DFT results

Crystal & Space group & Case & Functional & Remark & Result \\
\hline
MgMoF6 & C2/m, monoclinic & 2D sheet, 1 layer & GW (G0W0 from r2SCAN) & doubtful: the run may have ended in a false, metastable or unconverged electronic or spin state & calculated E_gap 4.8 eV \\
hexagonal YGaO3 & P63cm, hexagonal & Se at the O position (Se_O) (site 3 of 4), 1 in 18 & GW (G0W0 from r2SCAN) & - & calculated max. energy gap near EF 4.253 eV; calculated HOMO-LUMO gap 4.253 eV \\
K5LiSb2 & R-3m & - & r²SCAN & - & E_f -0.6 eV per atom \\
Na2AgTlF6 & R3, rhombohedral & neutral vacant Na site (Va_Na) (site 2 of 2), 30-atom cell, from the pure elements & PBEsol+D3 & doubtful: it includes the strain energy of another functional's geometry & formation energy 4.6 eV \\